Calculations on a Sn-for-Bi substitution (SnBi) in MgCu<sub>4</sub>Bi (space group No. 216) (1 in 4) with DFT (r2SCAN) yield a density of electronic states g(E) within roughly 0.4 eV on either side of the Fermi level of 0.286 states/eV per atom.